Compound & Space group & Theory & Free-carrier plasma frequency [eV] & Fermi-surface rms average of v$_F$ [×10⁵ m/s] & λ × ρ$_0$ [×10⁻¹⁶ Ω m²] & ħω_p,min [eV] & ω$_p$,max [eV] & Resistivity × MFP along the best axis [×10⁻¹⁶ Ω m²] \\
\hline
Ni$_2$LaSi & Cmcm & r²SCAN & 3.89 & 3.84 & 13.4 & 3.11 & 4.46 & 10.4 \\